Simulation summary

r2SCAN+rVV10 gives a single Ni adatom at a triangular-microfacet step edge (B step) on the (111) face of Ir (remark: this method missed its lab check on barriers; the search for paths was incomplete; a saddle lies slightly off the traced path) a terrace hopping barrier, upper terrace of 0.259 eV, a barrier to adatom hopping along the ascending step edge, on the lower terrace side of 0.593 eV, a hopping barrier for interlayer transport down the step, measured from the upper-edge site of 0.485 eV, an Ehrlich–Schwöbel barrier via hopping (saddle-point energy at the step minus that on the terrace) of 0.234 eV, a step-descent barrier by exchange, from the upper step edge of 0.926 eV and an excess energy of the exchange-descent transition state over the terrace-diffusion transition state of 0.675 eV.
transition-state theory on rev-vdW-DF2//r2SCAN+rVV10 predicts that the reaction SnH3* → SnH2* + H* (decomposition of an adsorbed fragment; the group's H moves to a surface Si atom that is three or more bonds from its site, and its Sn atom bonds to a surface Si atom that is two bonds from its site) at the two atoms of one dimer (Si-SnH3 and Si-H) on clean Si(001)-(2×1) apart from the reaction site (surface cell area 2.36 nm²) (remark: r2SCAN+rVV10 missed its lab check on barriers; a state with two lone dangling bonds may have a lower, spin-polarized form) has a log10[k(400 °C)/s⁻¹] of 11.1, a log10[k(600 °C)/s⁻¹] of 11.3, a log10[k(800 °C)/s⁻¹] of 11.4 and a log10[k(1000 °C)/s⁻¹] of 11.5.
r2SCAN+rVV10 gives the reaction Si-O + H2 → Si-H + H-O of one molecule with one Si-O bond in amorphous Al2SiO5 (at one 1.61 Å bond picked as typical, with the attacked Si bonded to 4 O, and the leaving O to 2 Si at an angle of 144° to the bond) (remark: this method missed its lab check on reaction energies; a learned potential made the glass; the search is unsure in glasses with a metal) a Δ_rG at 25 °C and gas partial pressures of 1 bar each of 2.09 eV, a Δ_rG at 400 °C and gas partial pressures of 1 bar each of 2.58 eV and a Δ_rG at 900 °C and gas partial pressures of 1 bar each of 3.25 eV.
GGA-PBEsol predicts that the band of the Si-O stretch of OH bonded to Si (mixed with the bend of OH bonded to Ge; motion of the slab's own bonds; 4 modes per cell) at the reacting site before the step Ge-O-H* + Hf(NMe2)4 → Ge-O-Hf(NMe2)3* + HNMe2 (earlier: GeCl4 binds at O-H and loses Cl as HCl, then H2O replaces the grafted group's Cl with OH, releasing HCl (three times)) on hydroxylated α-cristobalite SiO2(101) (single silanols, 4.9 OH/nm²) (1.6 nm² supercell) has a mean internuclear distance r of the bonds taking part in the stretch of 1.636 Å.
r2SCAN+rVV10 gives the reaction O-H* + AlEt3 → O-AlEt2* + C2H6 (first ligand exchange) on hydroxylated m-HfO2(001) slab carrying 7.6 bridging OH groups per square nanometre (1.06 nm² surface cell) a vibrational zero-point contribution to the energy barrier from the adsorbed state of -0.09 eV, a zero-point vibrational energy (ZPVE) correction to the transition state energy with respect to the isolated reactants of -0.05 eV, a ZPE correction to the pre-reaction adsorption energy of 0.04 eV and a ΔZPE (separated reactants → separated products) of 0.03 eV.
DD-RSH-CAM gives Co_Zr in HfZrO4 (P-1, no. 2) (ordered alloy) (remark: this method missed its lab check on levels) a FWHM at 300 K of the luminescence from electron capture by a centre of charge -1 of 0.76 eV.
r2SCAN molecular dynamics gives the recoil ejection of GeCl2 from the surface of initially bare Ge(100), with buckled dimers (p(2×2)), then modified (added Cl: 12.5 per nm²) (kick along the outward normal to the group GeCl2 as a whole, which has 2 Ge-Ge bonds to the surface and whose Ge lies 1.46 Å below the highest atom, 1.28 nm² cell at 0 K, one trajectory after a recoil of 3.313 eV) a magnetization integrated over the atomic spheres of the GeCl2 at 386.46 fs of 0.03 μ_B, a magnetization integrated over the atomic spheres of the GeCl2 at 493.64 fs of 0.00 μ_B and a magnetization integrated over the atomic spheres of the GeCl2 at 605.27 fs of 0.00 μ_B.
PBEsol (partly with r2SCAN force constants) + T-matrix and Boltzmann transport gives La_Sn in tetragonal rutile SnO2 (q = -1, defect density 1×10²⁰ cm⁻³, without phonon-carrier scattering, orientational average) (remark: the same calculation in r2SCAN missed its lab check on dopants that give free carriers; the defect's scattering is probably a little low) a LTC at 300 K with a 20 nm boundary MFP of 8.71 W/(m·K), a LTC at 300 K with a 100 nm boundary MFP of 14.5 W/(m·K) and a LTC at 300 K with a 1000 nm boundary MFP of 20.7 W/(m·K).
binary-encounter-Bethe (BEB) theory on G0W0 levels//ωB97X-D3(BJ) predicts that gaseous Mo(NH2)3 (name: triamidomolybdenum) (remark: not checked against measurements) has a total electron-impact ionization cross section at 10 eV of 0.741 Å², a total electron-impact ionization cross section at 12 eV of 2.04 Å², a total electron-impact ionization cross section at 15 eV of 4.06 Å², a total electron-impact ionization cross section at 20 eV of 7.40 Å², a total electron-impact ionization cross section at 30 eV of 11.6 Å² and a total electron-impact ionization cross section at 50 eV of 14.9 Å².
DFT-LDA predicts that polar o-HfO2 co-doped on the cation sublattice with Sc (12.5%) and Mo (6.25%) (fully relaxed, single Hf26Sc4Mo2O64 SQS) (remark: not checked against measurements) has a VRH bulk modulus of 212 GPa and a VRH shear modulus of 110 GPa.
CCSD(T)//ωB97X-D3(BJ) predicts that gaseous SnMe3(O2CH) (name: (formato)trimethyltin) (remark: not checked against measurements) has a vertical IP of 10.10 eV, an adiabatic ionization potential of 8.64 eV, an adiabatic electron affinity (rearranged anion) of 0.02 eV and an E(neutral) − E(anion) at the rearranged anion geometry of 1.98 eV.
r2SCAN meta-GGA gives an O atom (bonded to 2 Ga and 2 Zn; 3.04 Å from the defect) at interstitial H (charge -1; as H on metal; nearest metals Zn at 1.6 Å, Zn at 1.8 Å, Ga at 3.1 Å, Ga at 3.1 Å and Zn at 3.3 Å) in amorphous oxide of Ga and Zn in the atomic ratio 1:1 (remark: not checked against measurements; a learned potential made the glass; usually not the lowest form at this charge; without the cell's charged background, about 0.2 eV higher per unit of positive charge; with the core hole its sign may differ) a ΔE_B(O 1s, initial state) with respect to the pristine-film O average of 0.58 eV and an initial-state chemical shift of the O 1s XPS binding energy from the same atom's defect-free value of 0.10 eV.
LAK on r2SCAN geometries predicts that an H atom (neighbours Zn at 1.79 Å (which has 4 O), In at 2.03 Å (4 O); nearest O at 2.67 and 2.70 Å) at an O vacancy with one H 2.6 Å away (charge 0; as H on metal; the missing O was bonded to 3 In; the metals nearest to the vacant site are In at 2.0 Å, In at 2.1 Å, In at 2.3 Å, Zn at 3.3 Å and Zn at 3.3 Å) in amorphous oxide of In and Zn in the atomic ratio 5:1 (remark: a learned potential made the glass; it may ionize in a larger cell; this form is never the stable one in HSE06) has a site-projected s spin magnetisation (PAW sphere) of 0.009 electrons.
r2SCAN+rVV10 predicts that hexafluoroacetylacetone (enol) adsorbed on fluorinated bixbyite In2O3(111), with 3.4 bridging F per nm² (coverage 0.56 per nm², reacted: split into C5HO2F6 (on In) and H (on O), 1 O-H bond opened) (remark: not checked against measurements; other products may be lower) has an energy of reactive adsorption from the gas phase, negative for exothermic adsorption of -2.02 eV.
r2SCAN on r2SCAN+rVV10 geometries gives a surface Si atom (bonded to 3 N, and to C of the adsorbate; 0.2 Å below the adsorbate-free surface's top heavy atom) beside intact adsorbed dicobalt hexacarbonyl tert-butylacetylene on pristine (0001) facet of β-phase Si3N4 (adsorbed at an areal density of 0.67/nm²) (remark: the surface is metastable, as it has a lower form; partly dissociated, with a bond stretched by over 18%; at best metastable, as a reacted form is lower; a bond of the surface opens) a Si Bader charge (ground state) of 2.97 e and a Bader charge of Si with the core hole (hole charge included) of 2.62 e.
r2SCAN-D4//ωB97X-D3(BJ) gives the product complex of the gas-phase ligand exchange MoF6 + GeH4 → MoHF5 + GeH3F (singlet) (remark: not checked against measurements) a H − H(separated reactants) at 298 K of 50.1 kJ mol⁻¹.
transition-state theory on r2SCAN+rVV10 predicts that a Mn monomer on Cu(110) (remark: this method missed its lab check on barriers; the prefactor is assumed, and may be tenfold off) has a rate constant k_ex(25 °C) per path for exchange with a surface atom of 1.2e+08 s⁻¹, a rate constant k_ex(100 °C) per path for exchange with a surface atom of 8.7e+08 s⁻¹, a rate constant k_ex(250 °C) per path for exchange with a surface atom of 7.9e+09 s⁻¹ and a rate constant k_ex(400 °C) per path for exchange with a surface atom of 2.7e+10 s⁻¹.
rev-vdW-DF2//r2SCAN+rVV10 predicts that the reaction Cl(g) → Cl(surface) on Cl-adsorbed ZrN(100) (θ = 14.3 Cl/nm², initially adsorbate-free surface) (surface unit cell of 0.84 nm²) (remark: not checked against measurements; a rebuilt layer, which a real surface needn't reach; its electronic state is in doubt; the slab may be too thin; this coverage is unstable against its neighbours, or a lower structure was missed) has a cumulative average reaction energy up to this coverage, starting from zero of -3.56 eV.
r2SCAN ΔSCF on r2SCAN+rVV10 geometries gives an N atom (bonded to 2 C and Zr, and to Mg of the surface; N-C 1.46 Å, N-Zr 2.09 Å, N-surface Mg 2.45 Å) of intact adsorbed Zr(NMe2)4 on bare MgO(100) (coverage 0.71 per nm²) (remark: its lab check passed, but had no case like this) a BE(N 1s) relative to E_vac of the surface prior to adsorption (single-line experimental calibration) of 402.70 eV.
PBEsol on r2SCAN geometries gives Ir_Si in NiSi2 (Fm-3m, no. 225) (element-rich limits at μ_i = μ_i(pure element) or where a vacancy formation energy reaches zero, other compounds neglected) (remark: not checked against measurements; may not be converged with the cell's size) a solution energy of Ir under Ni-rich conditions, relative to bulk Ir of -1.20 eV and a solution energy of Ir under Si-rich conditions, relative to bulk Ir of -0.52 eV.
r2SCAN with HSE06 band edges gives Be_Al in GaAl3P4 (P-43m, no. 215) (ordered alloy, under the most favorable growth conditions for the defect, Δμ_Be = -0.23 eV and Δμ_Al = -1.01 eV relative to the elemental phases) (remark: not checked against measurements) a ΔE_f(q = +1) with the Fermi energy at the VBM of 1.58 eV, a ΔE_f(q = -1) with the Fermi energy at the VBM of 1.46 eV and an E_form (E_F at midgap) of 0.31 eV.
r2SCAN meta-GGA predicts that the F_O–Va_Al center in rhombohedral perovskite LaAlO3 (charge -2, atom: O with 1 Al at 1.81 Å and 4 La at 2.39 to 2.75 Å, 2.1 Å from the defect) has a net Bader charge on O in the ground state of -1.45 e and a defect-induced change in the Bader charge on oxygen of 0.10 e.
HSE06 on r2SCAN geometries predicts that a Ga atom (bonded to 4 O; 2.88 Å from the defect) at interstitial H (charge -1; as a hydroxyl; nearest metals Ga at 2.4 Å, Ga at 2.4 Å, Ga at 2.9 Å, Ga at 3.3 Å and Ga at 3.4 Å) in amorphous form of Ga2O3 (remark: such values missed their lab check; a learned potential made the glass; metals trap two of the electrons; includes a lasting rearrangement of the glass) has a C_Q(⁷¹Ga) of 14.3 MHz.
rev-vdW-DF2 predicts that Al(Me-amd)(C2H5) adsorbed on Al/Cu-terminated θ-CuAl2(101) (Me-amd: N,N'-dimethylacetamidinate) has a net adsorbate charge (Bader partitioning of the electron density) of 0.37 e, a work function change upon adsorption at one adsorbate per 1.41 nm² of -1.07 eV and a highest-frequency harmonic mode of the adsorbate of 3047 cm⁻¹.